Calculated properties

When BiCuPtS3(001) (space group No. 19) (6.2-Å-thick slab) is calculated with DFT-HSE06, the calculated energy band gap is 1.45 eV.

When neutral Ar at an interstitial site (Ar_i) in AlCsTe3 (space group No. 14) (supercell size: 40 atoms, reference: pure elements) is calculated with PET-OMat-S (machine-learned potential), the energy of formation is 0.45 eV.

When N-site C (C_N) (site 4 of 4) in AlGa3N4 (space group No. 160) (1 of 16 replaced) is calculated with TASK, the calculated widest band gap in the vicinity of the Fermi level is 2.671 eV and the calculated energy of the lowest unoccupied state relative to the highest occupied state is 0.000 eV. Experiment gives Al0.25Ga0.75N (alloy, amorphous) an optical gap of 4.1 eV (film, from transmission cutoff near 300 nm, UV-visible transmission).

When Pd-site Au (Au_Pd) in As4Ca2Ni3Pd (space group No. 115) (1 of 4 replaced) is calculated with DFT (LDA) (remark: doubtful: it includes the strain energy of another functional's geometry), the substitutional energy is 0.96 eV.

When CoFe5Ni2Pd2 (space group No. 123) is calculated with DFT-r2SCAN, the bulk elastic modulus is 184 GPa.

We ran DFT-HSE06 on the (001) surface of Sc2ZnN (space group Cmcm) (6.6 Å film) and found that its calculated energy band gap is 0.00 eV.

When Te-site Sb (Sb_Te) in MnPd2Te4 (space group No. 141) (1 of 16 replaced) is calculated with optB86b-vdW (remark: doubtful: it includes the strain energy of another functional's geometry), the substitutional energy is 0.22 eV.

We ran DFT-PBEsol on Au5Cu6Pt (space group No. 71) (remark: without LO-TO splitting) and found that its highest phonon wavenumber at q = 0 (without LO–TO splitting) is 211 cm⁻¹.

We ran DFT-HSE06 on a neutral Sc vacancy defect (v_Sc) (site 3 of 3) in LaSc3Zn4 (space group No. 123) (32-atom supercell) and found that its DOS within ~0.4 eV of EF is 0.684 states/eV per atom.

When a free-standing 2D crystal of Br6Li2Re (space group No. 162) (number of layers: 2) is calculated with DFT (LDA) (remark: not the ground state), the maximum spin magnetic moment on a single atom is 2.256 μB.

We ran DFT-HSE06 on Cu5NiRu2 (space group No. 156) and found that its calculated energy band gap is 0.00 eV.

When Al substituting for Mg in MgO2 (space group Pa-3) (1 in 16) is calculated with DFT-r2SCAN, the substitutional energy is 1.34 eV.

We ran r²SCAN+D3(BJ)-ATM on a free-standing 2D crystal of Br2S2Zr (space group No. 12) (number of layers: 2) and found that its electron affinity is 4.57 eV.

We ran DFT-HSE06 on CoZn4Zr (space group No. 51) and found that its DOS within ~0.4 eV of EF is 0.338 states/eV per atom.

When Fe-site Ga (Ga_Fe) in lithium iron(II) phosphate (space group No. 63) (1 of 4 replaced) is calculated with WC, the total spin magnetic moment of the cell is 11.03 μB and the maximum spin magnetic moment on a single atom is 3.474 μB.

When Ge-site B (B_Ge) in clinopyroxene magnesium metagermanate (space group No. 15) (1 of 8 replaced) is calculated with DFT-PBEsol, the calculated energy of the lowest unoccupied state relative to the highest occupied state is 0.146 eV.

We ran BEEF-vdW on AlIrNiY2 (space group No. 44) and found that its DOS within ~0.4 eV of EF is 0.761 states/eV per atom.

We ran rev-vdW-DF2 on a sheet of Sn2PtSe6 (space group R-3) (2 layers) (remark: doubtful: two programs disagree under rev-vdW-DF2) and found that its calculated energy band gap is 1.20 eV.

We ran r²SCAN+D3(BJ) on AgSi2SrZn(100) (space group No. 119) (4.3-Å-thick slab) and found that its specific surface energy is 1.18 J/m².

When S substituting for N (next to 1 B) in GaB3N3P (space group P3m1) (8.33% S) is calculated with r²SCAN+rVV10, the calculated widest band gap in the vicinity of the Fermi level is 0.823 eV and the calculated energy of the lowest unoccupied state relative to the highest occupied state is 0.000 eV.

We ran MS0 on Pb substituting for Sb in Hf5GaSb3 (space group P63/mcm) (1 in 12) and found that its DOS within ~0.4 eV of EF is 0.404 states/eV per atom.

We ran HSE06+D3(BJ) on a free-standing 2D crystal of CuF12V2 (space group No. 2) (number of layers: 2) and found that its electron affinity is 6.59 eV.

We ran DFT-HSE06 on a neutral Ru vacancy (4-fold site) in Nb3Ru5B2 (space group P4/mbm) (40-atom cell, from the pure elements) (remark: doubtful: it includes the strain energy of another functional's geometry) and found that its energy of formation is 3.64 eV.

We ran DFT-PBEsol on the (110) surface of TiRh4Al5 (space group P4/mmm) (4.2 Å film) and found that its DOS within ~0.2 eV of EF is 0.740 states/eV per atom.